First-principles data

## K4Ba8SbAs3O4 (Pm)
DD-RSH-CAM results
bandgap calculated with the DD-RSH-CAM functional: 1.38 eV

## monoclinic Ba4 Ga2 O12 Te1 Ti1 (C2/m, #12), ion: Mn4+
r2SCAN+U, scaled to measurement results
r2SCAN+U ²E → ⁴A₂ transition energy of Mn⁴⁺: 1.81 eV

## triclinic Ag7 As16 Be1 In23 Mg1 Se16 (P1, #1)
r²SCAN results
shear modulus of elasticity: 20 GPa
Young's modulus of elasticity: 54 GPa

## cubic Ba2 Ga1 O6 Ta1 (Fm-3m, #225)
r²SCAN results
E_form: -3.0 eV/atom

## trigonal Al1 Hg1 Mg1 (P-3m1, #164)
r²SCAN results
E_form: 0.0 eV/atom

## trigonal Al4 C9 Nb4 Si2 (P-3m1, #164)
r²SCAN results
E_form: -0.4 eV/atom

## orthorhombic N1 Si1 Ta3(130) surface (Cmcm, #63)
r²SCAN results
work function Φ: 4.0 eV

## rhombohedral C1 Lu2 Y1 (R-3m, #166)
r2SCAN+D4 results
shear modulus of elasticity: 42 GPa
Young's modulus of elasticity: 104 GPa

## triclinic copper selenate (P-1, #2)
r2SCAN+U+rVV10 results
shear modulus of elasticity: 35 GPa
Young's modulus of elasticity: 89 GPa

## orthorhombic As1 Ge1 Ni4(021) surface (Pmn21, #31), without spin polarization
r²SCAN results
E_surf: 1.2 J m⁻²

## Cu5Be2B5Te12 (I-4), interstitial H
the study of a defect (r2SCAN+rVV10, against HSE06's band edges) results
energy of formation of the defect with the Fermi energy at the gap centre, in the growth limit that favours it: 1.00 eV

## monoclinic O5 Sb1 V1 (C2/c, #15)
r2SCAN+U, harmonic results
r2SCAN+U frequency of the lowest zone-center optical mode (imaginary reported as negative): 27 cm⁻¹
highest Γ-point phonon frequency without LO-TO splitting (r2SCAN+U): 961 cm⁻¹
lowest phonon frequency at cell-doubling wave vectors (r2SCAN+U, negative if imaginary): 46 cm⁻¹
wavenumber of the largest imaginary mode at the r²SCAN+U level (written as negative, 0 if absent): 0 cm⁻¹
highest lattice vibrational frequency from r2SCAN with a Hubbard U correction: 1003 cm⁻¹
average phonon frequency (r2SCAN+U): 416 cm⁻¹

## hexagonal Br3 Cu1 Pb3 Se4 Si1 (P63, #173)
r²SCAN results
total magnetic moment per atom: 0.0 Bohr magnetons per atom

## triclinic F12 H12 N3 Na1 Sn4 (P1, #1)
r²SCAN results
EST (hole): 1.51 eV
depth of the in-gap state of the self-trapped hole: 3.32 eV

## cubic polonium dioxide (Fm-3m, #225)
r2SCAN+U results
E_form: -1.1 eV/atom
measured: formation enthalpy = -60 kcal/mol (298 K)

## monoclinic magnesium metagermanate(100) surface (C2/m, #12)
PBEsol results
E_surf: 0.3 J m⁻²